| crystal | symmetry | case | theory | remark | result |
|---|---|---|---|---|---|
| Pt5Cu | Amm2 | - | vdW-DF2 | doubtful: it includes the strain energy of another functional's geometry | energy per atom referenced to the Cmmm structure 60.81 meV per atom |
| GeSi3C3Sn | P3m1 | - | DFT-PBEsol | - | DOS within ~0.4 eV of E_F 0.164 states/eV per atom |
| YCr2Ge2 | I4/mmm | at 7.5 GPa | DFT-PBEsol | - | lattice constant a 3.828 Å; lattice parameter c 10.75 Å; ρ_calc 7.131 g/cc; average nearest-neighbor distance 2.521 Å; mean distance between the yttrium site and the 16 closest atoms 3.135 Å |
| MgTe | F-43m | P = 1.5 GPa | MGGAC | - | m_h* (harmonic average over directions) 0.537 m₀ |
| YZnPTe | R-3m | - | HSE06+D3(BJ) | doubtful: it includes the strain energy of another functional's geometry | formation enthalpy -1.03 eV per atom |
| Co2Ni2AgAl5 | P2/m | at 2 GPa | DFT-r2SCAN | - | lattice constant a 6.504 Å; lattice parameter b 2.802 Å; lattice parameter c 6.715 Å; ρ_calc 6.491 g/cc; average nearest-neighbor distance 2.467 Å; shortest Al–neighbor distance in the first coordination shell 2.422 Å |
| CaAlBSnO6 | R3 | - | DFT-HSE06 | - | average electron effective mass 0.51 m₀ |
| Hf2FeN | P63/mmc | - | PBEsol+SOC | - | net spin moment 0.17 Bohr magnetons per atom |
| SrBiO3 | P21/c | +2.25% shear strain between [100] and [010] | PET-OMat-S (machine-learned potential) | - | ΔE vs. the undeformed cell 1.499 meV per atom; σ_shear 1.350 GPa |
| Ag6CdGe | P4/mmm | - | DFT-HSE06 | - | formation enthalpy 0.03 eV per atom |
| KOsOCl4 | C2/m | uniaxial strain ε = +1.6% along [010] | MVS | doubtful: the k-mesh, or the interpolation on it, may be too coarse | net spin moment 0.15 Bohr magnetons per atom |
| Cr4Al | I4/m | - | DFT (LDA) | doubtful: it includes the strain energy of another functional's geometry | formation enthalpy -0.06 eV per atom |